First-principles data

the 180° domain wall on (21-30) in wurtzite BeO, an IDB* with a kink every 2½ cells, whose step moves those kinks, at +4% biaxial strain across the polar axis by r2SCAN+rVV10 -> average length of the bonds formed by Be within a ferroelectric domain 1.679 angstrom, ⟨d(Be)⟩ at the DW 1.674 angstrom, mean bond length of Be at the moving wall's transition state 1.680 angstrom